Calculated properties

Formula, Symmetry, Functional, Effective mass of electrons [m_0]
Cd2HgZnS4, "P-4m2, no. 115", r²SCAN, 0.13